First-principles data

Within vdW-DF-C09, the (100) face of BaSrHf2O6 (space group #121) (11.7 Å film) (remark: doubtful: it includes the strain energy of another functional's geometry) is found to have a specific surface energy of 1.59 J m⁻².